[transition-state theory on r2SCAN+rVV10 (no better than guessing on published processes)] clean W(110) surface versus an a-SiO₂ surface with 4.1 OH groups per nm², initial uptake of trimethylaluminium after the inhibitor (dimethylamino)trimethylsilane (100 Pa; a full layer wherever it stays), precursor at 10 Pa (remark: this method missed its lab check on sticking probabilities; first steps on ideal surfaces, not a film's selectivity; one patch of a glass that a learned potential made; the limits are for a further step that takes 1 s or no time; the slab has a lower form; this approach missed its lab check on selectivity; uptake on SiO2 is rough; uptake on W(110) is rough): lower limit of log10 r_uptake(W(110)) − log10 r_uptake(SiO₂) at 250 °C = 9.2, orders of magnitude by which uptake on W(110) is faster than on SiO₂ at 250 °C, upper limit = 12.2